Computed values

DFT-r2SCAN gives monoclinic Ga3NiLa2 (Cm) an average interband dielectric loss factor ε″ over the 800–2500 nm band of 32.